Simulation summary

compound & symmetry & case & theory & remark & hole mass (harmonic mean over directions) [m_e] \\
\hline
zinc-blende AlAs & F-43m & - & DFT-PBEsol & - & 0.231 \\
soda niter (NaNO3) & - & at a pressure of 7.5 GPa & SCAN & doubtful & 6.231 \\